DD-PBE0 on HSE06 geometries predicts that the magnesium-iron pair (Mg_Ga–Fe_Ga) in gallium nitride GaN (charge -1, spin 5/2, about Cs symmetry, nucleus: Ga with 4 N at 1.91 to 1.96 Å, 3.21 Å from the atom with the most spin, mean of 2 alike) (remark: the isotropic part lacks core polarization) has a ⁶⁹Ga isotropic hyperfine coupling of 7.30 MHz and a ⁶⁹Ga anisotropic hyperfine parameter b (A∥ = a + 2b) of 0.91 MHz.